Relaxed structures from a DFT study of these cases:
- an O vacancy with added H near the interface of amorphous SiO2 on amorphous InGaZnO4
- an O vacancy near the interface of amorphous SiO2 on amorphous InGaZnO4

They can include metastable forms and reference structures, such as a clean host or a free molecule. Learned potentials proposed many of the starting structures, and made any amorphous part.

A periodic cell (Ga20HIn20O149Si35Zn20, charge +1), relaxed in r2SCAN:
245
Lattice="11 0 0 0 11 0 0 0 26.3236" pbc="T T T"
O 4.792 10.312 0.026
Si 9.314 10.026 0.116
O 7.612 9.826 0.221
H 4.279 7.894 0.257
O 6.854 1.791 0.359
O 4.615 3.275 0.414
In 4.675 5.383 0.373
O 5.155 7.479 0.381
O 9.72 0.491 0.502
O 1.32 7.434 0.468
Zn 0.358 5.697 0.638
Zn 8.875 2.118 0.681
O 2.096 2.495 0.746
Ga 6.304 0.114 0.778
O 2.065 10.338 0.829
O 9.392 5.921 1.004
O 10.056 9 1.147
Ga 0.987 8.754 1.841
In 9.005 7.493 2.121
In 1.841 0.966 2.204
O 8.937 3.21 2.244
Zn 2.707 3.853 2.174
O 0.904 4.718 2.281
O 4.19 5.264 2.472
O 6.054 10.716 2.512
O 2.672 8.403 2.801
Zn 4.612 9.332 2.765
Ga 10.565 3.567 2.954
O 5.947 2.771 3.131
O 0.716 10.215 3.145
O 10.893 7.468 3.163
O 0.353 1.962 3.304
O 3.478 10.883 3.287
O 3.044 2.471 3.486
Zn 7.793 2.427 3.558
Ga 5.509 4.483 3.635
Zn 3.611 6.879 3.618
O 8.13 8.513 3.653
O 6.972 5.578 3.889
Zn 7.358 10.246 3.943
In 4.987 1.156 4.008
Zn 0.675 5.877 4.063
O 5.086 8.08 4.199
Ga 2.225 9.807 4.159
O 8.528 0.759 4.311
O 10.266 4.482 4.575
In 10.631 0.572 4.694
O 2.402 6.086 4.888
Zn 6.77 7.34 4.863
In 9.903 8.196 4.918
Ga 2.544 2.175 5.242
O 4.741 4.528 5.343
O 6.02 10.763 5.261
O 1.759 0.514 5.396
In 8.286 4.916 5.451
O 7.27 3.068 5.551
O 2.697 8.961 5.688
O 8.521 6.946 5.845
O 10.692 9.803 5.823
O 4.272 1.879 5.921
Zn 4.932 9.216 5.978
O 0.182 6.923 6.091
Ga 3.175 4.966 6.248
O 1.851 3.553 6.293
In 7.969 1.233 6.437
O 10.136 1.814 6.353
Zn 10.84 3.627 6.394
Ga 1.891 7.498 6.5
Ga 5.596 3.444 6.667
O 6.169 7.896 6.934
O 9.42 4.752 7.301
In 1.982 10.445 7.265
O 8.212 10.387 7.329
O 3.036 6.371 7.412
O 6.135 1.77 7.613
O 6.603 4.863 7.559
Ga 10.027 6.564 7.551
O 4.204 10.102 7.607
Ga 4.498 0.917 7.671
Zn 10.06 9.766 7.697
O 4.013 3.89 7.858
Ga 7.499 8.775 7.86
O 2.725 1.261 8.143
O 1.523 8.563 8.125
Zn 5.629 6.561 8.337
O 9.203 8.059 8.271
Zn 10.363 1.621 8.408
Ga 2.381 3.03 8.411
O 8.485 2.196 8.462
O 0.323 10.956 8.508
Ga 7.935 4.011 8.599
O 0.537 3.225 8.738
O 0.384 6.09 8.777
Ga 6.765 1.473 9.433
In 2.277 6.953 9.386
O 4.336 7.617 9.474
O 6.847 9.129 9.564
O 4.991 0.708 9.694
Ga 10.763 4.63 9.688
Zn 4.808 4.093 9.818
In 4.752 9.593 9.766
O 6.597 3.311 9.899
O 8.928 4.896 9.912
Zn 0.908 9.665 10.035
O 3.1 3.031 10.206
O 6.282 6.113 10.378
O 3.478 5.543 10.553
O 2.821 10.118 10.74
O 7.645 0.71 10.848
In 8.337 9.65 10.911
O 10.284 10.353 10.877
In 3.122 1.129 10.966
O 1.367 8.003 11.062
Ga 7.919 5.857 11.197
O 0.525 4.975 11.331
Ga 4.775 6.726 11.289
O 9.764 2.534 11.409
Zn 2.352 4.263 11.509
O 8.959 7.309 11.649
In 7.735 2.662 11.818
Ga 10.56 0.914 11.856
O 1.262 1.613 11.956
O 4.767 8.515 11.997
O 5.696 2.522 12.317
In 0.13 6.927 12.347
Zn 10.552 3.86 12.622
O 7.606 4.654 12.562
In 2.693 8.947 12.72
O 7.588 9.494 12.841
O 3.596 1.118 13.037
O 4.573 5.734 13.038
O 9.918 0.078 13.44
O 2.461 4.18 13.435
O 2.191 6.881 13.355
Si 5.104 1.543 13.506
Zn 8.514 7.902 13.541
Ga 5.758 9.205 13.494
O 5.929 0.143 13.616
O 10.251 5.524 13.653
O 10.405 8.413 13.707
O 1.365 10.181 13.749
Zn 7.904 0.216 13.785
In 5.952 4.228 13.875
Si 3.12 5.638 13.858
In 1.899 2.05 13.974
O 8.211 2.127 14.012
O 10.851 2.704 14.133
Si 10.835 9.908 14.165
O 6.618 7.73 14.335
O 4.079 9.223 14.475
O 5.107 2.534 14.757
Si 9.463 2.58 14.974
Si 9.761 5.489 15.195
O 3.427 5.668 15.445
O 8.643 6.677 15.381
O 9.095 4.061 15.534
O 6.36 5.295 15.519
Si 6.988 6.736 15.577
O 10.393 10.067 15.738
O 2.109 2.055 15.95
Si 4.052 9.714 16.041
O 9.73 1.596 16.223
O 0.02 5.743 16.159
O 5.381 10.62 16.218
O 7.907 10.812 16.422
O 2.742 10.546 16.461
Si 9.513 0.058 16.666
O 4.394 3.741 17.003
Si 3.598 5.122 16.965
O 6.635 7.439 16.983
Si 2.465 1.026 17.106
O 4.207 8.487 17.069
Si 6.508 0.208 17.193
O 6.306 1.801 17.399
O 2.108 4.953 17.594
Si 0.616 5.566 17.637
Si 5.248 7.506 17.819
Si 4.945 2.547 17.91
O 4.457 6.113 17.921
O 3.779 1.43 17.988
O 1.258 0.953 18.18
O 9.891 10.862 18.22
O 0.665 7.056 18.275
O 10.654 4.631 18.548
O 6.462 10.509 18.649
Si 10.938 0.786 19.063
O 5.734 8.041 19.275
O 10.153 2.172 19.352
O 5.282 3.161 19.382
O 2.684 8.12 19.642
Si 1.199 7.469 19.725
Si 10.426 3.679 19.828
Si 5.939 9.556 19.829
O 0.217 8.543 20.425
O 4.469 9.942 20.411
O 0.344 0.144 20.486
O 3.151 4.269 20.541
Si 4.72 3.946 20.654
O 9.192 4.245 20.749
O 1.269 6.168 20.672
O 0.716 3.636 20.8
O 5.416 5.401 20.886
Si 3.41 8.833 20.909
O 6.94 9.66 21.089
Si 1.783 4.753 21.217
Si 0.686 9.815 21.319
O 2.253 9.63 21.716
O 4.088 7.641 21.807
O 4.948 3.065 21.991
Si 5.085 6.406 22.105
Si 8.865 4.023 22.309
O 6.216 0.868 22.369
O 7.542 3.143 22.482
O 6.517 7.004 22.542
Si 6.865 10.409 22.531
O 10.909 9.857 22.721
Si 6.149 2.398 22.823
O 1.934 4.945 22.829
O 8.963 8.061 22.848
O 8.401 10.626 23.023
O 10.155 3.418 23.062
O 8.577 5.43 23.156
O 4.459 5.512 23.348
Si 7.925 6.924 23.281
Si 9.505 9.51 23.38
O 6.028 9.575 23.619
Si 3.047 4.972 23.984
O 5.85 2.537 24.407
Si 10.562 3.408 24.635
O 3.024 3.497 24.667
O 0.723 2.311 24.857
O 7.641 7.041 24.901
O 9.695 9.467 24.975
O 2.916 0.796 25.172
O 10.887 4.897 25.23
Si 1.884 7.581 25.192
O 2.904 6.047 25.283
In 6.264 8.639 25.339
O 3.027 8.859 25.279
O 9.122 3.129 25.385
Si 2.243 2.277 25.452
In 8.572 5.186 25.625
Si 5.987 2.989 25.949
Si 3.166 10.366 25.946
O 6.643 4.513 26.062

A periodic cell (Ga20HIn20O149Si35Zn20, charge +2, net moment 1 μB), relaxed in r2SCAN:
245
Lattice="11 0 0 0 11 0 0 0 26.3236" pbc="T T T"
Si 9.268 9.943 0.127
O 7.567 9.761 0.163
O 6.875 1.749 0.276
O 4.643 3.236 0.365
In 4.784 5.303 0.405
O 1.212 7.428 0.434
O 5.257 7.352 0.375
O 9.671 0.405 0.53
Ga 6.307 0.079 0.719
Zn 8.893 2.072 0.669
Zn 0.269 5.651 0.672
O 2.118 2.508 0.761
H 4.519 7.853 0.755
O 2.062 10.355 0.787
O 9.312 5.908 0.985
O 9.925 8.899 1.203
Ga 0.768 8.65 1.939
In 1.829 0.916 2.177
O 8.94 3.17 2.234
Zn 2.666 3.831 2.22
In 8.815 7.379 2.201
O 0.878 4.717 2.289
O 4.176 5.229 2.437
O 6.187 10.882 2.49
O 2.397 8.258 2.832
Ga 10.554 3.542 2.965
O 5.954 2.827 3.122
O 0.671 10.207 3.144
O 10.728 7.39 3.189
Zn 4.995 9.48 3.229
O 3.505 10.788 3.196
O 0.367 1.946 3.282
O 3.048 2.422 3.497
Zn 3.505 6.849 3.54
Zn 7.785 2.432 3.563
Ga 5.54 4.538 3.639
O 8.047 8.525 3.707
O 7.043 5.602 3.84
In 4.93 1.215 3.926
Zn 7.432 10.324 4.016
Zn 0.622 5.872 4.121
Ga 2.242 9.719 4.071
O 5.04 7.861 4.162
O 8.547 0.811 4.4
O 10.257 4.442 4.593
In 10.681 0.575 4.707
O 2.379 6.036 4.876
Zn 6.745 7.317 4.935
In 9.854 8.226 4.948
O 5.745 10.505 5.001
Ga 2.575 2.156 5.285
O 4.786 4.562 5.341
O 1.806 0.495 5.366
In 8.303 4.917 5.472
O 7.29 3.075 5.559
O 2.725 8.94 5.657
O 10.745 9.797 5.826
O 4.34 1.886 5.902
O 8.513 6.943 5.882
O 0.168 6.93 6.076
Zn 4.81 9.101 6.071
Ga 3.205 4.978 6.236
O 1.888 3.557 6.298
O 10.239 1.815 6.394
Zn 10.883 3.649 6.439
In 8.113 1.337 6.528
Ga 1.881 7.496 6.49
Ga 5.618 3.434 6.663
O 6.154 7.879 6.942
O 8.204 10.344 7.117
In 1.972 10.446 7.24
O 9.444 4.763 7.314
O 3.042 6.38 7.398
O 6.181 1.721 7.611
O 6.634 4.86 7.552
Ga 10.023 6.587 7.559
O 4.184 10.106 7.646
Ga 4.508 0.916 7.679
Zn 10.05 9.79 7.683
O 4.052 3.893 7.85
Ga 7.49 8.803 7.837
O 2.721 1.29 8.059
O 1.528 8.566 8.094
O 9.194 8.092 8.268
Ga 2.409 3.049 8.405
Zn 5.653 6.549 8.369
Zn 10.432 1.646 8.492
O 8.541 2.219 8.496
O 0.326 10.949 8.515
Ga 7.95 4.026 8.624
O 0.565 3.266 8.739
O 0.388 6.122 8.773
In 2.288 6.976 9.378
Ga 6.73 1.48 9.463
O 4.345 7.63 9.473
O 6.856 9.221 9.526
O 4.958 0.738 9.696
Ga 10.775 4.666 9.692
Zn 4.811 4.097 9.83
In 4.747 9.608 9.797
O 6.601 3.321 9.893
O 8.94 4.926 9.92
Zn 0.904 9.685 10.055
O 3.103 3.034 10.198
O 6.295 6.139 10.375
O 3.489 5.548 10.541
O 7.636 0.722 10.85
O 2.816 10.139 10.753
In 8.338 9.66 10.929
O 10.279 10.385 10.882
In 3.117 1.148 11.003
O 1.368 8.017 11.052
Ga 7.927 5.876 11.21
O 0.534 4.995 11.333
Ga 4.778 6.737 11.292
O 9.765 2.546 11.408
Zn 2.357 4.275 11.504
O 8.955 7.341 11.647
In 7.739 2.661 11.841
Ga 10.561 0.931 11.885
O 1.26 1.643 11.97
O 4.777 8.535 11.986
O 5.689 2.527 12.308
In 0.136 6.946 12.351
Zn 10.556 3.875 12.619
O 7.598 4.663 12.558
In 2.695 8.962 12.729
O 7.591 9.511 12.855
O 4.574 5.751 13.032
O 3.592 1.133 13.061
O 2.193 6.896 13.346
O 2.466 4.194 13.431
O 9.913 0.089 13.457
Si 5.107 1.557 13.511
Ga 5.76 9.217 13.498
O 5.929 0.156 13.619
O 10.237 5.541 13.643
Zn 8.518 7.918 13.554
O 10.41 8.426 13.713
O 1.363 10.198 13.743
Zn 7.901 0.219 13.839
In 5.953 4.247 13.879
Si 3.121 5.654 13.855
In 1.898 2.076 13.996
O 8.21 2.139 14.016
O 10.847 2.719 14.131
Si 10.839 9.92 14.175
O 6.612 7.737 14.331
O 4.076 9.228 14.468
O 5.118 2.551 14.756
Si 9.462 2.597 14.979
Si 9.757 5.506 15.189
O 3.428 5.684 15.44
O 8.64 6.694 15.379
O 9.093 4.078 15.534
O 6.358 5.308 15.524
Si 6.984 6.75 15.579
O 10.405 10.078 15.749
O 2.083 2.062 15.972
Si 4.047 9.714 16.037
O 0.023 5.761 16.144
O 9.73 1.609 16.224
O 5.385 10.609 16.212
O 7.911 10.819 16.4
O 2.741 10.554 16.451
Si 9.516 0.07 16.668
O 4.382 3.743 16.985
Si 3.594 5.128 16.958
O 6.63 7.456 16.982
Si 2.459 1.024 17.115
O 4.193 8.483 17.061
Si 6.51 0.206 17.182
O 6.305 1.799 17.377
O 2.103 4.966 17.587
Si 0.616 5.589 17.623
Si 5.239 7.51 17.814
Si 4.946 2.549 17.885
O 4.457 6.112 17.919
O 3.782 1.43 17.982
O 1.267 0.929 18.204
O 9.879 10.879 18.225
O 0.674 7.084 18.253
O 10.648 4.665 18.542
O 6.47 10.508 18.64
Si 10.931 0.794 19.07
O 10.162 2.194 19.337
O 5.719 8.045 19.273
O 5.295 3.171 19.351
O 2.689 8.168 19.625
Si 1.211 7.5 19.7
Si 10.422 3.701 19.811
Si 5.953 9.556 19.822
O 0.22 8.554 20.419
O 4.495 9.955 20.436
O 0.307 0.159 20.509
O 3.146 4.245 20.523
Si 4.72 3.945 20.619
O 1.305 6.194 20.641
O 9.189 4.256 20.744
O 0.705 3.667 20.796
O 5.391 5.409 20.861
Si 3.41 8.86 20.905
O 6.976 9.639 21.07
Si 1.789 4.772 21.183
Si 0.674 9.825 21.321
O 2.245 9.648 21.716
O 4.062 7.645 21.803
O 4.965 3.064 21.954
Si 5.08 6.422 22.072
O 6.237 0.846 22.313
Si 8.873 4.009 22.299
O 7.567 3.109 22.472
O 6.524 7.014 22.475
Si 6.852 10.377 22.513
O 10.898 9.836 22.732
Si 6.161 2.372 22.768
O 1.946 4.984 22.801
O 8.986 8.02 22.854
O 10.169 3.429 23.064
O 8.363 10.562 23.098
O 8.552 5.407 23.163
Si 7.907 6.91 23.253
O 4.481 5.54 23.352
Si 9.505 9.47 23.406
O 5.946 9.558 23.562
Si 3.057 5.002 23.948
O 5.832 2.498 24.347
Si 10.591 3.426 24.631
O 3.035 3.569 24.698
O 0.765 2.344 24.858
O 7.576 7.027 24.863
O 9.733 9.392 25.002
O 2.976 0.842 25.172
O 10.901 4.934 25.207
O 2.868 6.118 25.219
O 2.948 8.901 25.197
Si 1.977 7.576 25.318
In 6.19 8.62 25.279
O 9.172 3.133 25.409
Si 2.28 2.311 25.467
In 8.569 5.186 25.567
Si 6.008 2.937 25.878
Si 3.163 10.39 25.932
O 6.659 4.467 25.997
O 4.797 10.24 26.299

A periodic cell (Ga20HIn20O149Si35Zn20, charge +3), relaxed in r2SCAN:
245
Lattice="11 0 0 0 11 0 0 0 26.3236" pbc="T T T"
Si 9.174 9.966 0.023
O 9.507 0.497 0.083
O 6.345 1.726 0.139
O 7.493 9.744 0.186
O 4.743 10.045 0.216
In 4.598 5.33 0.327
O 1.084 7.543 0.326
O 5.475 7.275 0.418
Zn 9.037 2.131 0.676
Zn 0.127 5.772 0.742
Ga 6.218 0.045 0.778
O 9.132 6.034 0.867
O 1.944 10.305 0.939
H 4.942 7.828 1.008
O 2.351 2.47 1.149
O 9.887 9.116 1.228
Ga 0.777 8.794 1.854
In 8.752 7.533 2.112
O 8.79 3.157 2.217
O 0.674 4.701 2.273
O 4.192 5.14 2.337
In 1.818 0.929 2.417
O 6.199 10.931 2.562
Zn 2.485 4.023 2.769
O 2.303 8.208 2.846
Ga 10.406 3.527 2.994
O 5.856 2.797 3.097
O 10.639 7.415 3.107
O 0.639 10.201 3.246
O 0.184 1.907 3.272
Zn 5.007 9.486 3.268
O 3.475 10.753 3.27
Zn 3.457 6.824 3.511
Zn 7.68 2.366 3.579
Ga 5.519 4.522 3.63
O 2.943 2.405 3.737
O 7.979 8.525 3.728
O 7.005 5.579 3.884
In 4.868 1.214 4.008
Zn 0.485 5.895 4.086
O 5.007 7.796 4.057
Ga 2.212 9.636 4.109
Zn 7.392 10.319 4.13
O 8.511 0.807 4.45
O 2.362 5.509 4.413
O 10.152 4.417 4.619
In 10.638 0.552 4.785
Zn 6.7 7.294 4.931
In 9.816 8.224 4.902
O 5.669 10.453 5.042
O 4.765 4.552 5.342
O 1.763 0.455 5.443
Ga 2.559 2.095 5.529
In 8.213 4.889 5.526
O 7.213 3.033 5.562
O 2.72 8.871 5.678
O 8.538 6.923 5.902
O 10.722 9.738 5.865
O 4.363 1.873 5.991
O 0.193 6.889 5.981
Ga 3.116 4.979 6.084
Zn 4.759 9.082 6.147
O 10.223 1.805 6.444
O 1.851 3.567 6.41
Zn 10.842 3.644 6.442
In 8.09 1.352 6.584
Ga 1.745 7.61 6.623
Ga 5.566 3.438 6.704
O 6.141 7.861 6.913
O 8.169 10.33 7.09
O 2.936 6.373 7.225
O 9.425 4.742 7.324
In 1.948 10.481 7.324
O 6.652 4.855 7.534
Ga 9.959 6.577 7.491
O 6.18 1.708 7.676
Zn 10.006 9.809 7.71
O 4.122 10.111 7.694
Ga 4.503 0.913 7.768
Ga 7.47 8.793 7.837
O 4.064 3.932 7.9
O 2.701 1.358 8.016
O 1.492 8.601 8.176
O 9.178 8.085 8.257
Ga 2.398 3.117 8.439
Zn 5.657 6.51 8.364
O 8.538 2.223 8.533
O 0.288 10.96 8.549
Zn 10.425 1.675 8.564
Ga 7.931 4.016 8.658
O 0.37 6.139 8.702
O 0.554 3.281 8.809
In 2.263 6.939 9.391
O 4.31 7.59 9.398
Ga 6.7 1.479 9.514
O 6.834 9.212 9.524
O 4.923 0.718 9.735
Ga 10.744 4.713 9.677
In 4.721 9.566 9.828
O 6.592 3.326 9.917
Zn 4.796 4.077 9.867
O 8.916 4.963 9.912
Zn 0.852 9.682 10.103
O 3.094 3.024 10.224
O 6.266 6.124 10.373
O 3.437 5.539 10.549
O 2.785 10.13 10.747
O 7.613 0.713 10.876
O 10.242 10.404 10.899
In 3.074 1.139 11.033
O 1.338 8.004 11.038
In 8.309 9.663 10.955
Ga 7.9 5.874 11.222
O 0.494 5.027 11.327
Ga 4.75 6.703 11.292
O 9.739 2.566 11.414
Zn 2.296 4.245 11.512
O 8.937 7.33 11.661
Ga 10.53 0.955 11.905
In 7.725 2.642 11.885
O 4.766 8.517 11.931
O 1.231 1.666 11.982
O 5.655 2.519 12.288
In 0.117 6.949 12.367
Zn 10.521 3.909 12.631
O 7.597 4.658 12.57
In 2.673 8.954 12.706
O 7.589 9.506 12.886
O 4.553 5.724 13.012
O 3.554 1.127 13.078
O 2.184 6.896 13.305
O 2.436 4.186 13.435
O 9.883 0.102 13.463
Si 5.082 1.535 13.487
Ga 5.753 9.197 13.462
O 5.906 0.139 13.578
Zn 8.511 7.907 13.563
O 10.317 5.554 13.733
O 10.401 8.439 13.703
O 1.348 10.217 13.689
Si 3.095 5.651 13.829
Zn 7.87 0.204 13.939
In 5.931 4.221 13.874
In 1.864 2.07 14.03
O 8.182 2.149 14.04
O 10.816 2.728 14.119
Si 10.835 9.935 14.147
O 6.564 7.671 14.253
O 4.059 9.221 14.403
O 5.117 2.513 14.74
Si 9.443 2.619 14.986
Si 9.76 5.527 15.256
O 3.378 5.725 15.411
O 8.614 6.705 15.354
O 6.353 5.274 15.513
Si 6.952 6.728 15.528
O 9.086 4.094 15.555
O 10.451 10.097 15.73
O 1.93 2.017 16.021
Si 4.021 9.688 15.977
O 9.732 1.635 16.231
O 5.394 10.523 16.179
O 7.921 10.845 16.219
O 10.925 5.802 16.332
O 2.745 10.56 16.39
Si 9.522 0.083 16.605
O 4.35 3.725 16.824
Si 3.566 5.106 16.897
O 6.573 7.464 16.904
O 4.105 8.427 16.966
Si 6.536 0.193 17.073
Si 2.416 0.982 17.13
O 6.278 1.775 17.259
O 2.1 4.858 17.551
Si 4.93 2.559 17.75
Si 0.611 5.444 17.74
Si 5.179 7.496 17.729
O 3.757 1.458 17.932
O 4.424 6.085 17.866
O 9.8 10.845 18.164
O 1.285 0.745 18.275
O 6.66 10.503 18.527
O 10.709 4.405 18.602
O 0.721 6.816 18.588
Si 10.918 0.569 19.098
O 5.338 3.295 19.141
O 5.672 8.095 19.153
O 10.277 1.983 19.561
O 2.74 8.212 19.596
Si 5.979 9.603 19.665
Si 10.582 3.507 19.927
Si 1.488 7.231 19.923
O 4.512 10.182 20.104
O 0.142 10.681 20.421
Si 4.983 3.982 20.526
O 5.069 5.606 20.623
O 2.055 5.933 20.738
Si 3.491 9.102 20.73
O 0.93 3.544 20.821
O 9.415 4.089 20.933
O 0.492 8.081 20.873
O 3.472 3.624 20.965
O 6.911 9.534 20.982
Si 2.14 4.431 21.34
Si 0.75 9.588 21.421
O 6.045 3.428 21.606
O 4.357 8.058 21.63
O 2.348 9.819 21.626
Si 5.116 6.667 21.826
O 6.42 0.813 22.101
O 6.68 6.85 22.191
Si 6.929 10.305 22.401
Si 9.205 3.852 22.505
Si 6.625 2.317 22.584
O 8.184 2.657 22.843
O 9.074 7.815 22.838
O 0.011 9.684 22.857
O 8.469 10.389 22.91
O 2.18 4.66 22.987
O 4.359 6.094 23.191
Si 7.932 6.745 23.161
O 10.592 3.571 23.267
O 8.547 5.207 23.264
Si 9.55 9.289 23.368
O 6.033 9.606 23.554
Si 2.828 5.94 23.692
O 1.795 7.211 23.784
O 5.837 2.482 23.99
O 7.417 6.891 24.725
Si 0.019 3.742 24.82
O 9.58 9.205 24.984
O 1.312 2.764 25.093
In 6.187 8.579 25.235
O 0.323 5.243 25.255
O 2.91 8.933 25.295
O 3.058 6.112 25.414
Si 2.051 7.565 25.364
O 3.086 0.783 25.475
Si 5.667 2.825 25.515
O 9.58 3.418 25.64
In 8.289 5.099 25.606
O 4.042 3.224 25.731
Si 2.623 2.291 25.905
O 6.308 4.308 25.924
Si 3.14 10.297 26.164

A periodic cell (Ga20HIn20O149Si35Zn20, charge +2, net moment 1 μB), relaxed in r2SCAN:
245
Lattice="11 0 0 0 11 0 0 0 26.3236" pbc="T T T"
Si 9.189 9.994 0.024
O 9.589 0.511 0.091
O 6.323 1.754 0.164
O 7.505 9.827 0.156
O 4.734 10.062 0.231
O 1.072 7.545 0.31
In 4.625 5.375 0.352
O 5.51 7.323 0.442
Zn 9.068 2.14 0.664
Zn 0.129 5.767 0.72
Ga 6.203 0.07 0.785
O 9.162 6.007 0.862
O 1.941 10.292 0.949
H 4.966 7.887 1.014
O 2.336 2.453 1.125
O 9.869 9.116 1.226
Ga 0.737 8.77 1.857
In 8.681 7.524 2.09
O 8.797 3.152 2.214
O 0.68 4.701 2.267
In 1.812 0.918 2.41
O 4.183 5.154 2.376
O 6.195 10.937 2.571
Zn 2.489 4.02 2.722
O 2.28 8.182 2.839
Ga 10.411 3.533 2.991
O 5.851 2.802 3.122
O 10.611 7.421 3.087
O 0.196 1.916 3.285
Zn 5.022 9.49 3.274
O 0.632 10.195 3.256
O 3.466 10.746 3.29
Zn 3.466 6.816 3.494
Zn 7.676 2.369 3.571
O 2.953 2.414 3.714
Ga 5.506 4.526 3.654
O 7.964 8.531 3.77
O 6.984 5.592 3.918
In 4.865 1.214 4.027
Zn 0.482 5.915 4.055
Ga 2.208 9.602 4.085
Zn 7.394 10.327 4.138
O 4.956 7.839 4.162
O 2.345 5.528 4.429
O 8.509 0.82 4.457
O 10.153 4.426 4.617
In 10.636 0.556 4.791
Zn 6.698 7.309 4.946
In 9.81 8.23 4.886
O 5.677 10.484 5.064
O 4.745 4.549 5.369
O 1.737 0.504 5.471
Ga 2.543 2.13 5.493
In 8.215 4.893 5.527
O 7.2 3.045 5.578
O 2.676 8.909 5.697
O 8.553 6.922 5.935
O 10.698 9.746 5.878
O 4.326 1.877 6.015
O 0.186 6.9 5.983
Ga 3.093 5.002 6.082
Zn 4.748 9.072 6.121
O 10.21 1.822 6.448
O 1.851 3.572 6.433
Zn 10.839 3.657 6.424
In 8.078 1.361 6.58
Ga 1.727 7.625 6.633
Ga 5.553 3.445 6.723
O 6.141 7.864 6.93
O 2.923 6.387 7.237
O 8.151 10.359 7.152
O 9.423 4.737 7.339
In 1.943 10.498 7.319
Ga 9.939 6.591 7.48
O 6.644 4.859 7.559
O 6.168 1.718 7.681
Zn 9.992 9.821 7.717
O 4.127 10.104 7.687
Ga 4.5 0.908 7.77
Ga 7.466 8.794 7.848
O 4.065 3.935 7.934
O 2.708 1.331 8.126
O 1.498 8.615 8.197
O 9.173 8.096 8.285
Zn 5.658 6.506 8.363
Zn 10.426 1.687 8.544
O 8.53 2.218 8.541
Ga 2.405 3.112 8.451
O 0.28 10.968 8.554
Ga 7.933 4.014 8.661
O 0.357 6.155 8.704
O 0.562 3.281 8.831
In 2.263 6.933 9.388
O 4.314 7.58 9.407
Ga 6.717 1.469 9.508
O 6.826 9.183 9.544
O 4.945 0.702 9.745
Ga 10.743 4.722 9.666
In 4.719 9.56 9.812
O 6.601 3.315 9.934
Zn 4.806 4.075 9.876
O 8.915 4.948 9.93
Zn 0.855 9.663 10.078
O 3.104 3.032 10.249
O 6.261 6.105 10.391
O 3.426 5.546 10.563
O 2.787 10.116 10.745
O 7.626 0.703 10.881
In 8.311 9.646 10.945
O 10.251 10.368 10.912
In 3.069 1.128 10.995
O 1.341 7.996 11.046
Ga 7.898 5.862 11.231
O 0.489 5.024 11.325
Ga 4.745 6.702 11.292
O 9.742 2.549 11.422
Zn 2.292 4.248 11.517
O 8.937 7.318 11.67
Ga 10.53 0.933 11.892
In 7.729 2.641 11.876
O 4.764 8.509 11.938
O 1.23 1.641 11.975
O 5.666 2.517 12.302
In 0.116 6.942 12.364
Zn 10.529 3.894 12.624
O 7.601 4.65 12.585
In 2.671 8.95 12.695
O 7.589 9.499 12.882
O 4.55 5.715 13.02
O 3.556 1.113 13.052
O 2.181 6.892 13.317
O 2.429 4.18 13.442
O 9.89 0.094 13.467
Si 5.076 1.525 13.483
Ga 5.754 9.19 13.456
O 5.906 0.133 13.583
Zn 8.511 7.903 13.562
O 10.319 5.542 13.73
O 10.403 8.429 13.71
O 1.354 10.206 13.702
Si 3.091 5.644 13.833
Zn 7.875 0.202 13.915
In 5.922 4.205 13.87
In 1.869 2.05 14.013
O 8.186 2.142 14.044
O 10.825 2.723 14.122
Si 10.838 9.925 14.149
O 6.566 7.665 14.256
O 4.06 9.219 14.402
O 5.09 2.499 14.741
Si 9.45 2.61 14.985
Si 9.763 5.517 15.251
O 3.378 5.717 15.416
O 8.615 6.692 15.354
O 6.354 5.26 15.508
Si 6.953 6.713 15.523
O 9.095 4.084 15.561
O 10.454 10.087 15.734
O 1.945 2.006 16.007
Si 4.026 9.681 15.974
O 9.74 1.627 16.232
O 5.397 10.518 16.182
O 7.926 10.84 16.222
O 10.932 5.8 16.322
O 2.752 10.55 16.399
Si 9.525 0.076 16.605
O 4.357 3.723 16.835
Si 3.567 5.101 16.9
O 6.578 7.445 16.904
O 4.112 8.416 16.958
Si 6.541 0.19 17.071
Si 2.424 0.978 17.125
O 6.283 1.772 17.257
O 2.101 4.851 17.553
Si 0.613 5.447 17.733
Si 5.184 7.489 17.726
Si 4.937 2.555 17.757
O 3.762 1.456 17.934
O 4.423 6.081 17.869
O 9.807 10.838 18.165
O 1.288 0.747 18.267
O 6.667 10.502 18.525
O 10.705 4.415 18.595
O 0.728 6.826 18.57
Si 10.924 0.572 19.093
O 5.354 3.284 19.15
O 5.679 8.093 19.145
O 10.279 1.988 19.542
O 2.746 8.215 19.587
Si 5.987 9.599 19.663
Si 10.581 3.512 19.919
Si 1.491 7.238 19.909
O 4.52 10.18 20.097
O 0.152 10.695 20.421
Si 4.985 3.984 20.529
O 5.077 5.607 20.615
O 2.048 5.936 20.719
Si 3.499 9.1 20.726
O 0.931 3.547 20.806
O 3.466 3.631 20.94
O 9.411 4.089 20.917
O 0.493 8.092 20.852
O 6.926 9.525 20.971
Si 2.138 4.438 21.33
Si 0.756 9.593 21.417
O 6.026 3.433 21.628
O 4.366 8.057 21.619
O 2.355 9.819 21.616
Si 5.122 6.663 21.826
O 6.445 0.817 22.051
O 6.685 6.851 22.186
Si 6.947 10.313 22.385
Si 9.206 3.864 22.496
Si 6.628 2.31 22.582
O 8.184 2.668 22.83
O 9.073 7.83 22.829
O 0.021 9.683 22.852
O 8.491 10.406 22.882
O 2.181 4.665 22.971
O 10.597 3.58 23.244
O 8.557 5.22 23.236
O 4.353 6.085 23.173
Si 7.938 6.751 23.162
Si 9.555 9.3 23.365
O 6.056 9.622 23.541
Si 2.826 5.94 23.694
O 1.796 7.217 23.77
O 5.847 2.413 23.991
O 7.428 6.899 24.72
Si 0.032 3.731 24.802
O 9.579 9.229 24.978
O 1.305 2.725 25.055
O 0.385 5.217 25.243
In 6.22 8.604 25.24
O 2.909 8.932 25.293
O 3.061 6.125 25.402
Si 2.05 7.565 25.357
O 3.06 0.758 25.454
Si 5.643 2.821 25.502
O 9.596 3.413 25.615
In 8.271 5.088 25.625
O 4.02 3.194 25.687
Si 2.614 2.27 25.88
O 6.287 4.309 25.87
Si 3.132 10.289 26.17
